{"formula": "ordered V3Ge0.5Si0.5", "sg": "Pm-3", "case": "under uniaxial strain of +1% in the [001] direction", "xc": "PBE", "density of states within about 0.2 eV of the Fermi level [states/eV per atom]": 1.405, "energy relative to the unstrained cell [meV/atom]": 0.501, "uniaxial stress, positive in tension [GPa]": 1.729}
{"formula": "FeCoNi", "sg": "I4mm", "xc": "PBE", "density of states within about 0.2 eV of the Fermi level [states/eV per atom]": 1.087, "mean Fermi velocity [10⁵ m/s]": 2.658, "spin polarisation near the Fermi level [%]": -71.35, "largest spin moment on one atom [μB]": 2.689}
{"formula": "Y3LiAg2Mg3", "sg": "Amm2", "xc": "r2SCAN", "density of states within about 0.2 eV of the Fermi level [states/eV per atom]": 0.863}
{"formula": "CsCl-type AgZn", "case": "(001)-plane biaxial strain: +1%", "xc": "r2SCAN", "density of states within about 0.2 eV of the Fermi level [states/eV per atom]": 0.233, "mean Fermi velocity [10⁵ m/s]": 14.71, "energy relative to the unstrained cell [meV/atom]": 0.734, "mean in-plane stress, positive in tension [GPa]": 0.771}
{"formula": "Ni5Al3", "sg": "Cmmm", "case": "-3% biaxial strain in the (001) plane", "xc": "LDA", "remark": "doubtful: the k-mesh, or the interpolation on it, may be too coarse", "density of states within about 0.2 eV of the Fermi level [states/eV per atom]": 0.470}
{"formula": "RuCuAl4", "sg": "P4/mmm", "xc": "vdW-DF-cx", "remark": "doubtful: the k-mesh, or the interpolation on it, may be too coarse", "density of states within about 0.2 eV of the Fermi level [states/eV per atom]": 0.343}
{"formula": "PbCdS2", "sg": "P4/mmm", "case": "lattice parameters set to SnCdS2 values", "xc": "PBEsol", "density of states within about 0.2 eV of the Fermi level [states/eV per atom]": 0.141, "shear modulus (Hill average) [GPa]": 33.84, "Young's modulus (Hill average) [GPa]": 89.59, "elastic constant C11 [GPa]": 127.8, "elastic constant C12 [GPa]": 90.35, "elastic constant C13 [GPa]": 36.16}
{"formula": "YNbSe4", "sg": "P-6m2", "xc": "LDA (VWN)", "density of states within about 0.2 eV of the Fermi level [states/eV per atom]": 1.140}
{"formula": "CeYCo4Si4", "sg": "C2/m", "case": "(001)-plane biaxial strain: -1%", "xc": "rVV10", "remark": "doubtful", "density of states within about 0.2 eV of the Fermi level [states/eV per atom]": 0.797}
{"formula": "Ni3Au3InSn", "sg": "Pmm2", "xc": "LAK", "density of states within about 0.2 eV of the Fermi level [states/eV per atom]": 0.636, "spin polarisation near the Fermi level [%]": -40.96, "largest spin moment on one atom [μB]": 0.920}
{"formula": "CrW3CN3", "sg": "P3m1", "xc": "LDA", "density of states within about 0.2 eV of the Fermi level [states/eV per atom]": 0.472}
{"formula": "Fe3Ni5", "sg": "Pmm2", "xc": "PBE+D2", "density of states within about 0.2 eV of the Fermi level [states/eV per atom]": 0.992, "spin polarisation near the Fermi level [%]": -66.18, "largest spin moment on one atom [μB]": 2.728}